Simulation summary

Calculations on a neutral C vacancy (site 3 of 3) in moissanite-6H (silicon carbide) (carbon-rich, 48 atoms/cell) with PW91 (remark: doubtful: it includes the strain energy of another functional's geometry) yield a ΔE_f of 4.0 eV.

Calculations on SrCu2N2 (space group P2/m) with r2SCAN yield a formation enthalpy of 0.1 eV atom⁻¹.

Calculations on the (11-20) TiCrC2 surface (space group R-3m) (film thickness 4.4 Å) with r2SCAN yield an average nearest-neighbor distance of 1.977 Å, a film thickness (nucleus to nucleus) of 3.063 Å and a smallest interatomic separation of 1.915 Å.

With PBE, we obtain for SnSi4CGe4 (space group Imm2) a lattice parameter a of 3.829 Å, a lattice parameter b of 3.901 Å, a unit-cell edge length c of 27.63 Å, a ρ_calc of 4.294 g/cc, an average nearest-neighbor distance of 2.326 Å and a smallest interatomic separation of 2.111 Å.

With LDA, we obtain for the (001) titanium dioxide-B surface (film thickness 12.7 Å) an E_vac − E_CBM of 4.5 eV. Measurements on TiO2 (phase not stated) find an electron affinity of 4.1 eV.

Calculations on the (100) titanium orthosilicate surface (space group Cmmm) (film thickness 12.5 Å) with PBEsol yield an ionization energy of 7.6 eV.

Calculations on the (10-10) MgZnSe2 surface (space group P63mc) (film thickness 7.2 Å) with MACE-MPA-0 (machine-learned potential) yield a surface energy γ of 0.4 J m⁻².

With PBE+D3(BJ), we obtain for Mo3S4Se2 (space group Cm) (remark: doubtful) an average electron effective mass of 0.61 m0.

Calculations on Sn2Ge3SeTe4 (space group Cm) with HSE06 yield a computed E_g of 0.3 eV.

With r2SCAN, we obtain for Fe2W2Ni (space group Cmmm) an electronic density of states near the Fermi level (within about 0.4 eV) of 0.937 states/eV per atom.

With PBEsol, we obtain for HfSnSe4 (space group Pc) an average nearest-neighbor distance around Se (CN = 3) of 2.718 Å.

Calculations on a neutral As vacancy (next to 1 Ga and 3 In) in CuPt-ordered InGaAs2 (space group R3m) (28-atom cell, from the pure elements) with PET-OMAD-S (machine-learned potential) yield a ΔE_f of 1.7 eV.